Calculations on K2Cu2PTe (Pmmn) with r²SCAN+rVV10 yield a density of 4.01 g/cm^3, an energy above the lowest-energy combination of other phases of 167 meV atom⁻¹, a cohesive energy of 3.19 eV per atom and a DOS(EF) of 0.36 per eV per atom. Calculations on As8O11 (P1) with r2SCAN yield a density of 4.05 g/cm^3, an energy above the lowest-energy combination of other phases of 55 meV atom⁻¹ and a cohesive energy of 4.02 eV per atom. Calculations on Sc2Pt2SnTe (P-4m2) with optB86b-vdW yield a density of 9.32 g/cm^3 and an energy above the lowest-energy combination of other phases of 15 meV atom⁻¹. With r²SCAN+rVV10, we obtain for GaPSeS3 (P2_1/c) a density of 3.18 g/cm^3, an energy above the lowest-energy combination of other phases of 14 meV atom⁻¹ and a cohesive energy of 3.55 eV per atom.